First-principles data

Q: What does DD-r2SCAN give for a boron-for-carbon substitution (BC) in 4H-SiC (ground-state structure at each charge state q) (remark: not checked against measurements)?
A: The transition level above valence band (+1/0) is 0.32 eV, the pressure coefficient of the transition level's height above the valence band (+1/0) is 1 meV/GPa and the pressure coefficient of the transition level's depth below the conduction band (+1/0) is 2 meV/GPa.

Task: estimate the DD-RSH-CAM result for ruthenium at an interstitial site (Ru_i) in hexagonal BN (remark: a lower state may be missing; less sure for a partly filled d or f shell; this method missed its lab check).
Answer: transition level above valence band (+2/+1) 2.20 eV, transition level below conduction band (+2/+1) 4.53 eV, transition level above valence band (+1/0) 3.44 eV and transition level below conduction band (+1/0) 3.29 eV

Task: estimate the r²SCAN result for oxygen interstitial defect in amorphous In-Ga-Zn oxide of metal composition In:Ga:Zn = 1:3:2 (peroxo site, q = 0 geometry: d(O–Ga) = 1.87 Å, d(O–Zn) = 2.05 Å, d(O′–Zn) = 2.07 Å, d(O′–In) = 2.14 Å) (remark: a learned potential made the glass; not checked against measurements, and a related check on crystals missed; one site in one model).
Answer: transition level above valence band (0/-2) 0.75 eV

Task: estimate the HSE06 result for F on O's site next to F on O's site in monoclinic HfO2 [P21/c] (in its lowest form at each charge) (remark: not checked against measurements).
Answer: transition level above valence band (0/-1) 5.49 eV, pressure coefficient of the transition level's height above the valence band (0/-1) 10 meV/GPa and pressure coefficient of the transition level's depth below the conduction band (0/-1) -9 meV/GPa